bare TiN(100), reaction iPrOH → OiPr* + H* (by O-H scission, with the H going to the surface's N; iPrOH = isopropanol), 1.16 nm² cell, gas at 10 Pa
functional: transition-state theory on r2SCAN+rVV10
remark: this method missed its lab check on sticking probabilities; its electronic state is in doubt
Arrhenius activation energy for reaction from the adsorbed state (250 °C): 0.21 eV
base-10 logarithm of the Arrhenius A factor for reaction from the adsorbed precursor state in s⁻¹ at 250 °C: 12.8
log10 of the first-order rate constant for reaction of the adsorbed species, in s⁻¹, at 250 °C: 10.8
log10(k_rev/s⁻¹) at 250 °C: 10.9
log10 of the gross forward rate per site in s⁻¹ at 250 °C, not corrected for the reverse reaction: 4.5

the gas-phase reaction ZnH(SiH3) → Zn + SiH4
functional: PBE0-D3(BJ)
remark: not checked against measurements
reaction enthalpy change, ΔH_rxn (298 K): 6.5 kJ/mol
reaction entropy change at 298 K, 1 bar: 90 J/(mol K)